Calculated properties

K8Hg2In5VTe16 in P-42m was studied in r²SCAN+rVV10, where its formation enthalpy equals -0.8 eV atom⁻¹.
Within r²SCAN+rVV10, ordered Mg0.375Cd0.375Zn0.25S in R3m is found to have a modulus of elasticity in shear of 21 GPa and an elastic modulus (E) of 57 GPa.
Cs2Hf15Al3Bi6 in P-3m1 was studied in r²SCAN+rVV10, where its modulus of elasticity in shear equals 16 GPa and its elastic modulus (E) equals 44 GPa.
Within r2SCAN, AgMg3Te4 in P-43m is found to have a magnetic moment of 0.0 Bohr magnetons per atom.
Within r²SCANh, Mg2Nb2O7 in C2/m is found to have a magnetic moment of 0.0 Bohr magnetons per atom.
Within r2SCAN, the (211) surface of KGaTe2 in I4/mcm is found to have a surface formation energy of 0.2 J/m2.
CaYAlO4 in Pnma was studied in r2SCAN, where its mean atomic volume equals 14 Å3/atom.
ZrIr2Pt(111) in P4/mmm (sites: 2) was studied in the study of adsorption in the RPA (on RPBE's orbitals and structures), where its RPA energy of atop CO relative to its most stable non-atop site equals -0.12 eV.
Within r²SCAN+rVV10, CsCuTe in Cmcm is found to have a magnetic moment of 0.0 Bohr magnetons per atom.
Within r2SCAN, Ca4NiHf3O12 in P-1 is found to have a mean atomic volume of 12 Å3/atom.
ordered ZnSn0.5Si0.5As2 in I-4 was studied in r²SCANh, where its mean atomic volume equals 23 Å3/atom.
CuZnNiTeO6 in Ibca was studied in r2SCAN, where its density ρ equals 6.26 g/cm^3, its decomposition energy (negative if stable) equals 22 meV per atom and its cohesion energy equals 4.09 eV atom⁻¹.
Within r2SCAN, TlGa5(OH)6F12 in P-1 is found to have a modulus of elasticity in shear of 45 GPa and an elastic modulus (E) of 105 GPa.
Within r²SCAN+rVV10, Cu2ReCl6 in P-1 is found to have a formation enthalpy of -0.8 eV atom⁻¹.
Sc2GeSe(010) in Cmcm was studied in r2SCAN, where its workfunction equals 3.3 eV.
GeB2O4 in Pbcn was studied in HSE06, where its calculated bandgap energy equals 4.3 eV.
Within RPBE, the (10-1) surface of Mn2Fe6GeAs7 in Pm is found to have a H adsorption energy (RPBE) of -0.16 eV, a S adsorption energy (RPBE) of -0.96 eV and a RPBE adsorption energy difference E_ads(H) − E_ads(S) of 0.80 eV.
Within HSE06 with spin-orbit coupling, ZnIn3As3Se in R3m is found to have a calculated bandgap energy of 0.7 eV.
Ba5Co5O13F(010) in Cc was studied in r²SCAN+U, where its Ead of CO on a metal(loid) cation equals -0.34 eV.
Sr5Ge3 in I4/mcm was studied in r2SCAN, where its density ρ equals 4.14 g/cm^3, its decomposition energy (negative if stable) equals 7 meV per atom, its cohesion energy equals 3.24 eV atom⁻¹ and its total DOS at the Fermi energy equals 0.25 per eV per atom.
Ta2N3 in Cmcm was studied in r2SCAN, where its density ρ equals 11.02 g/cm^3, its decomposition energy (negative if stable) equals 199 meV per atom, its cohesion energy equals 7.15 eV atom⁻¹ and its total DOS at the Fermi energy equals 0.27 per eV per atom.
Sc4Nb4F27 in P-1 was studied in HSE06, where its calculated minimum vertical gap between the valence and conduction bands equals 0.63 eV.
Within r²SCAN+rVV10, TlPb7Te8 in Fm-3m is found to have a bulk modulus B of 44 GPa.
δ-Gd2Si2O7 in Pnma was studied in r²SCAN+rVV10 (remark: the magnetic order is undecided), where its magnetic moment equals 0.0 Bohr magnetons per atom.